Task: estimate the PBEsol result for MgCdZn2O4 (P3m1) (P3m1 order with 30% unlike pairs).
Answer: conduction-band effective mass 0.14 m0